First-principles data

Formula, Space group, Method, Maximum integrated spin magnetization within an atomic sphere [μ_B]
V₁₂Al₃As (vanadium aluminum arsenide), No. 47, r2SCAN meta-GGA, 0.94